Simulation summary

According to SCAN, IrCo3GeSi3 (R3) (at 4.5 GPa) has a computed band gap of 0.00 eV.
According to PBEsol+D3(BJ), In2PAs (Pmn21, #31) has a computed band gap of 0.22 eV.
According to rev-vdW-DF2, B2NP (P-6m2, #187) has a computed band gap of 0.45 eV.
According to HSE06, a sheet of GeSc2Se4 (-1.5% biaxial strain in its plane) has a computed band gap of 0.65 eV.